First-principles data

crystal & symmetry & system & functional & remark & formation energy E_f [eV] \\
\hline
Zr2Se3Te & - & neutral Zr vacancy defect (VZr) (next to 4 Se and 2 Te) in a sheet, 24-atom simulation cell, with respect to the elemental phases & LDA & doubtful: it includes the strain energy of another functional's geometry & 5.29 \\
ZnCd2Mg3S6 & P3m1, #156 & neutral H interstitial (H_i), 48-atom simulation cell, with respect to the elemental phases & HSE & doubtful: it includes the strain energy of another functional's geometry & 2.52 \\
Zn2Sn3MgO6 & Cm, #8 & neutral Zn vacancy defect (VZn) (site 2 of 2), 24-atom simulation cell, with respect to the elemental phases & r2SCAN+D3(BJ) & - & 4.51 \\
CuScCaS2Te & Cmcm, #63 & neutral Cu vacancy defect (VCu), 36-atom simulation cell, with respect to the elemental phases & GAM & doubtful: it includes the strain energy of another functional's geometry & -0.37 \\
GaPt6Y & P4/mmm, #123 & neutral Pt vacancy defect (VPt) (next to 2 Ga, 8 Pt and 2 Y), 32-atom simulation cell, with respect to the elemental phases & r²SCAN & - & 1.23 \\
Ga2Rh3Ca & P6/mmm, #191 & neutral Rh vacancy defect (VRh), 36-atom simulation cell, with respect to the elemental phases & r²SCAN & - & 1.35 \\
Ga4InPt3Ca2 & P-4m2, #115 & neutral Pt vacancy defect (VPt) (8-fold site), 30-atom simulation cell, with respect to the elemental phases & r2SCAN+SOC & doubtful: it includes the strain energy of another functional's geometry & 1.73 \\
AlGa2InP4 & P3m1, #156 & neutral P on the Al site (PAl), 32-atom simulation cell, with respect to the elemental phases & OFR2 & doubtful: it includes the strain energy of another functional's geometry & 2.92 \\
Ta2Ba2O7 & Cmcm, #63 & neutral Ba vacancy defect (VBa) (12-fold site), 44-atom simulation cell, with respect to the elemental phases & PET-OMat-S+D3(BJ) (machine-learned potential) & - & 8.24 \\
CoLa2Ge2 & C2/m, #12 & neutral Co on the Ge site (CoGe) (9-fold site), 30-atom simulation cell, with respect to the elemental phases & r²SCAN & - & 1.73 \\
RbBe2F5 & C2 & neutral Be vacancy, 32-atom cell, from the pure elements & r²SCAN & - & 12.11 \\
NbTa3P4 & Pmm2, #25 & neutral P vacancy defect (VP) (site 2 of 4), 32-atom simulation cell, with respect to the elemental phases & r²SCAN & - & 4.37 \\